Simulation summary

β-tin-type InSb (space group I-4m2) (+1.6% biaxial strain in the (001) plane, other dimensions held) was studied in GGA-PBEsol, where its density of electronic states g(E) within roughly 0.2 eV on either side of the Fermi level equals 0.423 states/eV per atom, its Fermi velocity averaged over the Fermi surface equals 11.77 10⁵ m/s and its mean in-plane stress (negative in compression) equals 2.203 GPa.

Within PW91, CsKCa2P2 (space group Pmmm) is found to have a density of electronic states g(E) within roughly 0.2 eV on either side of the Fermi level of 0.310 states/eV per atom.